Calculations on Ba2Sr3InAl5 (P-6m2) with r²SCAN yield an Al 3p orbital occupancy per atom of 2.6 and a band center ε_3p − E_F of occupied Al states of -2.21 eV.